LiCrBr4, neutral chromium antisite on the lithium site in a sheet, supercell of 36 atoms
functional: r2SCAN
net spin magnetisation per cell: 23 μB
maximum local spin moment: 3.687 μB

chalcopyrite CuGaS2 (I-42d), Rh substituting for Cu, 1 in 8
functional: HSE06
net spin magnetisation per cell: 2 μB
maximum local spin moment: 1.246 μB

hawleyite (CdS), palladium substitutional on cadmium, 1/16 substitution
functional: LDA
net spin magnetisation per cell: 2 μB
maximum local spin moment: 0.856 μB

cubic BaZrO3 (Pm-3m), W substituting for Zr, 1 in 8
functional: AM05
remark: doubtful: the moment doesn't fit the electron count, so bands are partly filled on this k-mesh
net spin magnetisation per cell: 1.332 μB
maximum local spin moment: 0.888 μB